Ti2InAl [P4/mmm] | HISS | computed band gap: 0.0 eV
Al2 Ga2 P3 Sb1 [Pm], point defect Hg_Ga (next to 3 P and 1 Sb), sublattice concentration 1/8 | PBEsol+D3(BJ) (remark: doubtful: it includes the strain energy of another functional's geometry) | substitution energy: 1.4 eV
Fe2 Mn2 Ni3 Pd1 [P4/mmm] | DFT-PBEsol | lattice constant a: 2.635 Å | lattice constant c: 13.67 Å | density: 8.816 g/cm³ | mean distance to the nearest neighbour: 2.504 Å | shortest distance between two atoms: 2.478 Å
Ru2PtGa4 [I4/mmm], Ni substituting for Pt, 1 in 4 | DFT-PBEsol | substitution energy: 0.1 eV
Pb4 S3 Te1 [Pm], neutral point defect Te_i, 32-atom cell, μi = μi(pure element) | DFT (LDA) (remark: doubtful: it includes the strain energy of another functional's geometry) | defect formation energy: 1.1 eV
Ca6 Ge1 O8 [Fm-3m], neutral point defect v_Ca, 30-atom simulation cell | B3PW91 | net spin moment of the cell: 2 μB
Ge1 K1 La1 Se4 [P21], neutral point defect v_La, 28-atom simulation cell | DFT-r2SCAN | computed widest gap near the Fermi level: 1.743 eV | computed gap between filled and empty levels: 0.000 eV
B2 N1 P1 [R3m] | DFT-PBEsol | density of states within about 0.4 eV of the Fermi level: 0.030 states/eV per atom
Ir4 Mg1 [I4/m], (110) surface plane, film thickness 17.2 Å | DFT (LDA) | work function: 5.2 eV
Fe2 P1 Si1 Y1 [I4mm], point defect Pt_Fe, sublattice concentration 1/10 | DFT-PBEsol | substitution energy: -0.3 eV
Ge2 Rh4 Y1 [P42/mnm], point defect Pt_Rh, sublattice concentration 1/16 | TM (remark: doubtful: it includes the strain energy of another functional's geometry) | substitution energy: -0.2 eV
monazite-type BiPO4, point defect Mo_P, sublattice concentration 1/4 | DFT-r2SCAN | net spin moment of the cell: 1 μB
BaAuSn3 [I4mm], Cd substituting for Au, 1 in 5 | r²SCAN+SOC (remark: doubtful: it includes the strain energy of another functional's geometry) | substitution energy: 0.9 eV
Cu2 Ni1 Zn3 [P4/mmm] | OFR2 (remark: doubtful: it includes the strain energy of another functional's geometry) | energy of formation: -0.1 eV/atom
In1 Ti2 [I4/mmm], point defect Pb_In, sublattice concentration 1/9 | DFT-PBEsol | substitution energy: 0.2 eV
Sn2Pt2S3Se5 [P3m1], neutral Pt vacancy (next to 6 Se), 48-atom cell, from the pure elements | MS-PBEl (remark: doubtful: it includes the strain energy of another functional's geometry) | defect formation energy: 3.7 eV